Simulation summary

gas-phase reaction Al(CH3CH(CH2)CH3)2I → Al(CH3CH(CH2)CH3)(CH3CHCH2)I + CH3 by ωB97M-V//PBE0-D3(BJ) (remark: not checked against measurements) -> ΔH_rxn at 298 K 325.0 kJ mol⁻¹
Rh_6 cluster on a 1T-SnS₂ monolayer, lowest form found, unreacted with the surface by HSE06+D3(BJ)//r²SCAN+rVV10 (remark: the same calculation in r2SCAN+rVV10 missed its lab check; a larger cell may hold a lower, longer shape; rests on an intact structure that is metastable against reacting with the surface) -> average adatom–adatom binding energy per atom of the cluster, isolated-adatom reference (positive = attractive) -0.39 eV, Eb = (E_slab + n E_atom − E_cluster/slab)/n 3.86 eV, E_frag (4 + 2 atoms, fragments adsorbed) 1.28 eV
isolated neutral In–Tl diatomic system, lowest electronic state found, head-on collision, by centre-of-mass energy by scalar-relativistic Hartree-Fock (remark: not checked against measurements; lacks spin-orbit coupling, which matters here) -> classical turning point at 1 eV 2.343 Å, classical turning point at 3 eV 2.128 Å, classical turning point at 10 eV 1.849 Å, classical turning point at 30 eV 1.581 Å, classical turning point at 100 eV 1.293 Å
amorphous In-Zn oxide (In:Zn = 2:1), In atom (with a share of the trapped electrons; neighbours O at 2.14, 2.23, 2.23, 2.26 and 2.48 Å; nearest metal Zn at 3.07 Å; 3.73 Å from the defect) at interstitial H (charge -1; as a hydroxyl; nearest metals Zn at 2.6 Å, In at 2.7 Å, In at 2.8 Å, Zn at 2.9 Å and In at 3.1 Å) by r²SCAN ΔSCF (remark: not checked against measurements; a learned potential made the glass; it may ionize in a larger cell; metals trap two of the electrons, and in HSE06 such forms are almost never as stable as charge +1; without the cell's charged background, about 0.2 eV higher per unit of positive charge) -> In 3d chemical shift in binding energy, referenced to the average of all In sites in the defect-free film -0.27 eV
gas-phase reaction Zn(N(CH3)2)(C2H5) → Zn(C2H5) + N(CH3)2 by a collision-limit estimate on ωB97M-V//PBE0-D3(BJ) with Lindemann falloff (remark: not checked against measurements) -> log10 of an upper bound on the rate constant in s⁻¹ at 300 °C, in 100 Pa of N₂ -7.0
a-InGaZnO₄ at a low density of 5.24 g/cm³, Zn atom (bonded to 3 O; to 4 O without the defect; 2.60 Å from the defect) at an O vacancy (charge 0; the missing O was bonded to 1 In, 1 Ga and 1 Zn; nearest metals In at 1.4 Å, Ga at 1.4 Å, Zn at 2.6 Å, Zn at 3.4 Å and Zn at 3.5 Å) by HSE06 on r²SCAN geometries (remark: such values missed their lab check; a learned potential made the glass) -> ⁶⁷Zn C_Q 55.0 MHz
diamond cubic Si [Fd-3m], Ge on Si's site next to interstitial N, charge 0, spin 1/2, about Cs symmetry, nucleus: N with 3 Si at 1.73 to 1.77 Å, part of the defect, 1.73 Å from the atom with the most spin by r²SCAN on HSE06 geometries -> ¹⁴N NQCC -2.39 MHz, spin-up minus spin-down electron count in the atom's Voronoi cell 0.022 electrons
amorphous Ga₂O₃ with an O vacancy, 180-atom sample no. 5 by r²SCAN + transition-state theory (remark: a learned potential made the glass; not checked against measurements) -> log10 of the defect diffusion coefficient in cm²/s for charge state +2 at 100 °C -26.5, log10 of the defect diffusion coefficient in cm²/s for charge state +2 at 200 °C -21.0, log10 of the defect diffusion coefficient in cm²/s for charge state +2 at 300 °C -17.5, log10 of the defect diffusion coefficient in cm²/s for charge state +2 at 400 °C -15.0
H₃PO₄-induced Si–O bond rupture in aqueous solution for the borosilicate glass model Si(OH)₃-OB(OH)₂, 3 further explicit waters, etchant at 1 mol/L, associative path by ωB97M-V/SMD//B3LYP-D4 (remark: this method missed its lab check) -> gas-phase ΔEel part of the activation Gibbs energy at 25 °C -94.8 kJ mol⁻¹, continuum solvation correction ΔΔG_solv to the free-energy barrier at 25 °C 87.5 kJ mol⁻¹, vibrational zero-point term in the activation Gibbs energy at T = 25 °C 6.5 kJ mol⁻¹, thermal correction to ΔH‡ at 25 °C (ZPE not included) -6.0 kJ mol⁻¹, entropy correction (-TΔS) to the Gibbs activation energy at 25 °C 69.0 kJ mol⁻¹
quartz (O₂Si) [#154], nitrogen at an interstitial site, charge 0, spin 1/2, about C1 symmetry, nucleus: Si with 3 O at 1.60 to 1.61 Å and 1 N at 1.74 Å, 2.41 Å from the atom with the most spin by DD-PBE0 on HSE06 geometries (remark: the isotropic part lacks core polarization) -> isotropic part of the ²⁹Si hyperfine tensor 18.4 MHz, b(²⁹Si) (A∥ = a + 2b) 0.92 MHz
single Ga_Mo defect on a site 0.7 Å under the stepped (321) surface of Mo by BEEF-vdW on rescaled rev-vdW-DF2 geometries (remark: the same calculation in rev-vdW-DF2 missed its lab check on pure metals) -> ΔE_sub (Ga from GaH₃(g) − 3/2 H₂(g), Mo to Mo(s)) -2.59 eV, E_seg (vs. equivalent site 4.0 Å deep, negative when this site is preferred) -1.21 eV
bare W(110), reaction [C5H7O2]* + Mo(cht)(CO)3 → [C5H7O2]Mo(cht)(CO)2* + CO (Mo(cht)(CO)3 = tricarbonyl(cycloheptatriene)molybdenum) at a full inhibitor layer of acetylacetone (enol) (bound by Hacac → C5H7O2* + ½ H2; 2.7 per nm²), 1.48 nm² cell by optB88-vdW//r²SCAN+rVV10 (remark: not checked against measurements; a spectator ligand has slipped on or left its metal; from a constrained structure, not a true saddle) -> apparent barrier (transition state vs. separated reactants) 1.90 eV, surface reaction barrier starting from the adsorbed state 2.66 eV